rev-vdW-DF2 run on Rb2AgCl7 (C2/m) finished: calculated minimum direct band gap = 0.788 eV